| Compound | Symmetry | Method | Remark | Result |
|---|---|---|---|---|
| Na₃ErI₆ | C2 | HSE06 | 4f levels left out | calculated E_g^dir 4.46 eV; calculated band-gap energy (incl. SOC) 4.04 eV |
| GdZn₃N₃ | P6₃/mmc | r2SCAN | - | calculated E_g^dir 0.92 eV |
| Sr₃WO₆ (tristrontium tungstate) | P2₁/c | HSE06 | - | calculated E_g^dir 4.79 eV; calculated density 6.13 g/cm³; E_hull (compound itself excluded from the hull) -35 meV per atom |
| Li₂BaSnTe₄ | I4̄2m | HSE06 | - | calculated E_g^dir 1.22 eV |